r²SCAN+rVV10 predicts that PSb3Te4Y8 (space group R-3m, #166) has an interband ε2 (0.5 eV) of 10, an interband ε2 (0.75 eV) of 7.8, an interband ε2 (1 eV) of 6.5, an interband ε2 (1.25 eV) of 3.4, an interband ε2 (1.5 eV) of 2.9 and an interband ε2 (2 eV) of 4.6.
r2SCAN predicts that HfIn3Ir2Ti2 (space group Amm2, #38) has an elastic constant (C44) of 62.9 GPa, an elastic constant (C55) of 76.6 GPa and an elastic constant (C66) of 79.9 GPa.
r2SCAN predicts that potassium tetraborate (K2B4O7) (space group P-1, #2) has an elastic constant (C45) of 4.9 GPa, an elastic constant (C46) of 4.3 GPa and an elastic constant (C56) of 0.3 GPa.
r²SCAN+rVV10 gives CrS3Si (space group R-3, #148) a mean Bader basin volume (Cr) of 9.9 Å³, a mean Bader basin volume (Si) of 6.7 Å³ and a mean Bader basin volume (S) of 25.5 Å³.
HSE06 predicts that STe2Ti2 (space group P21/m, #11) has a sizes of the largest moments within atomic spheres (Ti) of 0.68 μB.
r2SCAN gives Ga2In2Sr3 (space group C2/m, #12) a mean Bader charge (Sr) of 1.33 e, a mean Bader charge (In) of -1.15 e and a mean Bader charge (Ga) of -0.85 e.
r2SCAN predicts that CaNiIO6 (space group P312) has a nearest neighbours (I–O) of 1.88 Å, a nearest neighbours (Ni–O) of 1.95 Å and a nearest neighbours (Ca–O) of 2.38 Å.
r2SCAN gives ordered Hf0.5Ti0.5W2 (space group F-43m, #216) a volume of 18 Å³/atom.
r2SCAN predicts that Ag3Pd4Zn (space group I4/mmm, #139) has a mean interband ε2 from 800 to 2500 nm of 23.
r2SCAN gives B2 AuZn an interband ε2 (0.5 eV) of 8.7, an interband ε2 (0.75 eV) of 17, an interband ε2 (1 eV) of 12, an interband ε2 (1.25 eV) of 5.4, an interband ε2 (1.5 eV) of 4.5 and an interband ε2 (2 eV) of 11.
r2SCAN gives AlAu2GaY (space group P4/nmm, #129) a reflectance (450 nm) of 45 %, a reflectance (550 nm) of 54 %, a reflectance (633 nm) of 60 % and a reflectance (650 nm) of 60 %.
r2SCAN predicts that LaNa3Pu2S6 (space group C2/m, #12) has a nearest neighbours (Pu–S) of 2.81 Å, a nearest neighbours (La–S) of 2.88 Å and a nearest neighbours (Na–S) of 2.92 Å.